Simulation summary

m-HfO₂(-111) (clean), reaction Hf(NMe2)4 → Hf(NMe2)3* + NMe2* (dissociative adsorption), 1.31 nm² cell; r2SCAN+rVV10 (remark: this method missed its lab check on barriers; a higher saddle may lie on the way; other bonds change too; the saddle covers only a later part of the step; the saddle covers only part of the step); reverse activation barrier Ea(rev) 0.35 eV
fluorinated bixbyite In₂O₃(111), F areal density 3.4 × 10¹⁴ cm⁻², ligand transfer F* + Al(CH3)3 → CH3* + AlF(CH3)2, which hands CH3 to a top In atom (originally bonded to 3 O and 3 F; already with 2 CH3 in place of as many F; already 2.7 Å from its original site), 1.78 nm² cell; RPBE//r2SCAN+rVV10 (remark: r2SCAN+rVV10 missed its lab check on barriers; a higher saddle may lie on the way; other bonds change too); energy barrier of the back reaction from the adsorbed products 1.88 eV
GaN(0001) at θ(Cl) = 0.75 ML with respect to top-layer Ga, etch step *GaCl2 + HCl(g) → *GaCl2-Cl + H (on 1 N), where Cl is shared with Ga and Ga (HCl splitting its H-Cl bond), 1.05 nm² cell; ωB97M-V//r2SCAN+rVV10 (remark: not checked against measurements; a higher saddle may lie on the way; a lower path may exist; the polar slab has an unscreened field; the saddle covers only a later part of the step; the saddle covers only part of the step); barrier height for the reverse reaction 1.15 eV
Ge(110) with a monolayer of F (one on each outermost Ge atom), etch step (*Ge)GeF3 + HF(g) → *GeH + GeF4(g) (HF breaking the last Ge-Ge back bond; once the site has reacted with 2 F2), 1.36 nm² cell; HSE06-D3(BJ)//r2SCAN+rVV10 with a ωB97M-V cluster correction (remark: r2SCAN+rVV10 missed its lab check on barriers; may include the relief of strain in an etched pit; other bonds change too); energy barrier for the back reaction from the adsorbed product complex 2.72 eV